DFT results

formula  symmetry  case  functional  remark  E_form [eV]
zirconium tantalum nitride (ZrTaN₂)  P6̄m2, hexagonal  neutral tantalum on the zirconium site, 36-atom supercell, referenced to the pure elements  revPBE  doubtful: it includes the strain energy of another functional's geometry  1.2